[rev-vdW-DF2] bromine ad-atom on a single freestanding sheet of 2H-phase WSe2: equilibrium charge state at midgap = -1 e
[ωB97X-D3(BJ)] gaseous EtCpH⁺, doublet, cation of: 1-ethylcyclopentadiene: Hirshfeld charge summed over the atoms of the CH3 moiety = 0.09 e, lowest CH2 Hirshfeld group charge = 0.13 e, highest Hirshfeld charge on any CH2 group = 0.17 e, q_Hirshfeld of the C atom not bonded to H = 0.13 e, lowest CH Hirshfeld group charge = 0.14 e, highest Hirshfeld charge on any CH group = 0.21 e
[LAK on r2SCAN geometries] reduced-density amorphous InGaZnO4 (ρ = 5.24 g cm⁻³), O atom (bonded to 2 Ga and 1 Zn at 1.84 to 2.14 Å), defect-free, quenched sample 2 (remark: such values missed their lab check; a learned potential made the glass): ¹⁷O quadrupolar coupling constant C_Q = -5.24 MHz
[PBE0-D4//rev-vdW-DF2] solid Zn(C10H20N3S2)2 (C10H20N3S2 has SMILES CCN(CC)C(=S)N=C([S-])N(CC)CC), molecular crystal, space group P21/c, 4 formula units per primitive cell (remark: the same calculation in rev-vdW-DF2 missed its lab check on differences between like compounds): static-lattice sublimation energy = 176.9 kJ mol⁻¹, ΔH_sub(298 K) estimated as ΔE_static − 2RT = 171.9 kJ mol⁻¹, D4 dispersion correction to the static sublimation energy = 181.8 kJ mol⁻¹
[optB88-vdW//rev-vdW-DF2] Si-terminated PtSi(011) bearing a CO adlayer (axes b < a < c), 1.58 nm² cell (remark: not checked against measurements; at best metastable in rev-vdW-DF2; lies above a mixture of thinner and denser layers in rev-vdW-DF2): average binding energy per adsorbate at 10.1 per nm², with negative meaning bound = -0.32 eV
[r2SCAN+rVV10] freestanding (111)-oriented HfO2 thin film 8 cation layers thick, cut from the ferroelectric orthorhombic Pca2_1 phase, polar axis c, with 1 × (OH⁻ added on the positive face and H⁺ added on the negative face) per 45 Å² cell (remark: not checked against measurements): interlayer spacing between cation layers 7 and 8 (numbered from the positively polarized surface) = 2.927 angstrom
[B2GP-PLYP-D3(BJ)//ωB97X-D3(BJ)] gaseous Mo(CO)5, name: pentacarbonylmolybdenum (remark: not checked against measurements): vertical electron affinity (VEA) = 1.72 eV, adiabatic electron affinity EA_ad = 1.96 eV, anion vertical electron detachment energy (VEDE) = 2.12 eV
[HSE06//r2SCAN+rVV10] silicon (100)-(2×1) with a single hydrogen on each dimer atom, after 3.4 H per nm² are replaced by fluorine, 1.18 nm² cell (remark: r2SCAN+rVV10 missed its lab check on level shifts): valence band edge of the top half of the slab, referenced to the vacuum level = -6.25 eV, lowest empty level of the top half of the slab, measured from vacuum = -4.47 eV